## tetragonal TaPd2Cu (space group I4/mmm), (100) slab, 3.8 Å film
PBEsol results
surface energy σ: 2.37 J/m2

## hexagonal TaCu2 (space group P6/mmm), (11-20) slab, 6.3 Å film
rev-vdW-DF2 results
remark: doubtful: it includes the strain energy of another functional's geometry
surface energy σ: 2.41 J/m2

## Rb2NaNiF6 (space group Fm-3m), (110) surface, 11.8 Å film
PBEsol results
remark: doubtful
surface energy σ: 0.39 J/m2

## tetragonal NbPd2 (space group I4/mmm), (110) slab, 9.4 Å film
r²SCAN+rVV10 results
surface energy σ: 2.17 J/m2